Computed values

Within r2SCAN, Ti on Ge's site in diamond-cubic Ge in Fd-3m (net spin 0 μB at charge 0 and 1 μB at charge -1) (remark: such barriers missed their lab check, and real ones can be far lower) is found to have a classical activation energy for electron capture at charge 0, from the CC diagram of 0.03 eV, a Marcus barrier for electron capture in charge state 0 of 0.03 eV, a hole capture barrier E$_b$ (classical, CCD, initial charge state q = -1) of 1.05 eV and a non-radiative hole-capture barrier by Marcus theory, starting from charge state -1 of 1.06 eV.
Within ωB97M-V//r²SCAN+rVV10, NH$_2$ on bare h-La$_2$O$_3$(0001) (associative (non-dissociative) adsorption at 0.83 nm⁻²) (remark: not checked against measurements) is found to have an E$_{ads}$ (negative for stable adsorption) of -0.56 eV.
monoclinic (P21/c) HfO2 with Ca on 3.12% of the cation sites and compensating vacancies on 1.56% of the O sites (clamped to the polar phase's (001) plane at 0% biaxial strain, in its own lowest orientation, one quasi-random Hf31CaO63 cell) was studied in r²SCAN+rVV10, where its mass density equals 9.994 g/cm³ and its effective polar vibrational mode frequency equals 345 cm-1.
Within RPBE//rev-vdW-DF2, dissociation of adsorbed MoF$_6$ into MoF$_5$* and F* on Si-terminated Mo$_3$Si(110) (remark: the barrier may be too low, as DFT didn't follow the whole path) is found to have a reaction barrier measured from the adsorbed reactant of 1.03 eV and a transition-state energy referenced to the vapour-phase reactant of -0.22 eV.
Si3Ge (P-4m2) with Sn on 6.25% of the Ge sites (7.5×10²⁰ cm⁻³) (ordered alloy, periodic array of neutral dopants, at the undoped r2SCAN lattice, no spin-orbit coupling) was studied in HSE06 on r²SCAN geometries (remark: not checked against measurements), where its change in VBM energy due to doping, with the host atom cores as reference equals 0.025 eV, its Bloch character retained by the valence band edge equals 99 %, its Sn share of the VB edge equals 3.4 %, its conduction-band shift ΔE$_c$ relative to the undoped crystal, aligned at the host cores equals -0.007 eV, its spectral weight retained by the conduction band edge equals 99 % and its fraction of the conduction band edge state on tin equals 3.5 %.
Within B3LYP-D4/C-PCM, the first intermediate in the aqueous cleavage of the Si-F bond of Si(OH)3-F by water (helped by NH4⁺) (3 further explicit waters, etchant at 1 mol/L, associative path; at this point: adduct) is found to have a Si-F bond distance (bond to the leaving group) of 1.704 Å.
Within PBEsol, Ru on Hf's site in a stack of amorphous HfO2 between Ru(0001) electrodes (at interface 1, 2.1 Å away from the last atomic plane of the electrode, bonded to 5×O and 3×Ru, 10.5×10¹³ cm⁻²) (remark: one site in one model; includes another atom's leaving its site; another form of the defect shifts it differently; includes a wider rearrangement of the stack; only its sign was checked against measurements) is found to have a ΔΦ$_e$, positive for increasing effective work function of 0.23 eV.
Within r²SCAN+rVV10, an F atom (bonded to Mo; accepting an H bond from O; F-Mo 1.89 Å; one of 4 alike) of intact adsorbed MoF6 on a-Al$_2$O$_3$ (7.2 OH/nm²) (surface coverage 0.90 nm⁻²) (remark: one small patch, and a learned potential made the glass; the surface is metastable, as it has a lower form; includes a rearrangement of the slab; at best metastable, as a reacted form is lower; a bond of the surface opens) is found to have an acceptor···H separation in the H bond accepted from O–H of 2.04 Å and a height h above the top non-H atom of the adsorbate-free slab of -0.5 Å.
A surface O atom (bonded to H and 3 Zn; level with the surface's top heavy atom; one of 6 alike) of hydroxylated wurtzite ZnO(0001) surface with 5.6 OH per nm² in bridge sites was studied in HSE06 ΔSCF on r²SCAN+rVV10 geometries (remark: the slab has an unscreened polarization field; the slab's own field lowers the top's lines by roughly 0.2 eV against the substrate's), where its O 1s BE shift from the substrate signal equals 1.47 eV.
The reaction O-H* + HfCp2Me2 → O-Hf(C5H5)Me2* + CpH (HfCp2Me2 = bis(cyclopentadienyl)dimethylhafnium) at a full inhibitor layer of butanethiol (bound by BuSH + OH* → C4H9S* + H2O; 3.3 per nm²) on a-HfO$_2$ (6.7 OH/nm²) (surface cell area 1.19 nm², p = 10 Pa) was studied in transition-state theory on rev-vdW-DF2//r²SCAN+rVV10 (remark: not checked against measurements; a surface atom is drawn up, over an unknown barrier; an unconfirmed saddle; one patch of a glass that a learned potential made; the separated products may be too high; with estimated vibrations), where its log10(r$_{net}$ / s⁻¹) per site at 150 °C, competing reactions neglected equals -28.2, its log10(r$_{net}$ / s⁻¹) per site at 250 °C, competing reactions neglected equals -23.4 and its log10(r$_{net}$ / s⁻¹) per site at 350 °C, competing reactions neglected equals -20.0.
Within PBE0-D3(BJ), gaseous SbI is found to have a central-atom-to-ligand Sb-I distance of 2.682 Å, a q(Sb) of the central atom, IAO of 0.15 e and a net atomic charge of the central antimony atom by Bader partitioning of 0.34 e.
A free-standing (111) nanofilm (thickness 0.42 nm) of RuSi (ruthenium monosilicide) in Pm$\bar{3}$m (5-layer slab, Si-terminated on both sides) was studied in PBEsol on rescaled r²SCAN geometries, where its g(E$_F$), electronic density of states per atom at the Fermi level equals 0.493 states/(eV atom).